Calculated properties

At the HISS level, Mg4PdPt2 (space group R-3m) shows a calculated band gap E_g of 0.00 eV.